Computed values

Ge3SiO8 (space group C2), +1.6% biaxial strain in the (010) plane
functional: GGA-PBE
longest Si–neighbour distance in the first coordination sphere: 1.637 Å
ε⊥ (normal to the (010) plane): -0.769 %